compound	symmetry	functional	E_f [eV atom⁻¹]
Cs2BeO2	P21/c	r2SCAN+rVV10	-2.01
YAuTe2	P-421m	r2SCAN+rVV10	-1.01
La3Ni4B4C3	I4/mmm	r2SCAN	-0.43
CuScS2	P3m1	r2SCAN+rVV10	-1.50